First-principles data

Formula & Symmetry & Case & Functional & Remark & Substitution energy [eV] \\
\hline
ordered In$_{0.875}$Ga$_{0.125}$As & P2, No. 3 & tin dopant on an arsenic site (site 4 of 4), 1/16 substitution & optB88-vdW & doubtful & 1.18 \\